(101) surface of α-cristobalite SiO2 with a single-silanol density of 4.9 nm⁻², surface O atom (bonded to Si, and to Si of the adsorbate; 0.1 Å above the adsorbate-free surface's top heavy atom) beside the adsorbed product of the step O-SiH2(NEt2)* + N2O → O-SiH(NEt2)(OH)* + N2 (earlier: SiH2(NEt2)2 binds at O-H and loses NEt2 as HNEt2), coverage 0.61 per nm²; HSE06 ΔSCF on r2SCAN+rVV10 geometries (remark: its lab check passed, but had no case like this; the product may have lower forms); EB(O 1s) (adsorbate-free surface E_vac = 0, calibrated to one experimental line): 537.82 eV; O 1s binding energy shift relative to the substrate peak: -0.13 eV